Simulation summary

crystal, space group, theory, "near-Fermi-level density of states (DOS, window half-width ≈ 0.4 eV) [states/eV per atom]"
orthorhombic Pd₃S, "Cmcm, orthorhombic", WC, 0.557